Calculated properties

- Ga₄PtRu₃ (R3̄m), (101̄0) face, 3.7 Å thick film: r2SCAN+D3(BJ) electron work function 4.6 eV
- Hf₂N₄VZr (R3m), (112̄0) face, 7.9 Å thick film: r2SCAN electron work function 3.4 eV